Simulation summary

CaSi3 (space group I4/mmm)
functional: r²SCAN+D3(BJ)-ATM
density of electronic states g(E) within roughly 0.4 eV on either side of the Fermi level: 0.317 states/eV per atom

GeGaSbSe (space group P3m1, trigonal)
functional: HSE06+D3
unit-cell parameter a: 3.962 Å
lattice parameter c: 8.454 Å
crystallographic density Dx: 4.956 g/cm^3
average nearest-neighbour interatomic distance: 2.500 Å
mean layer spacing: 8.454 Å